Ca4BiNTe (space group Cmcm) (600 K) was studied in r2SCAN+rVV10, where its lattice thermal conductivity κ_L of an individual 100 nm crystallite along the a axis equals 1.5 W/mK, its lattice thermal conductivity along the b axis within a single 100 nm grain equals 0.72 W/mK and its phonon thermal conductivity in the c direction inside one 100 nm grain equals 1.5 W/mK.
Within r2SCAN+U, MgFeAlO4 (space group P4122) (600 K) is found to have a cubic anharmonic force as a percentage of the harmonic force at classical thermal displacements of 19, a 4ph percentage of the scattering rate of heat-carrying modes of 5 and a tunnelling contribution as a percentage of thermal conductivity of 12.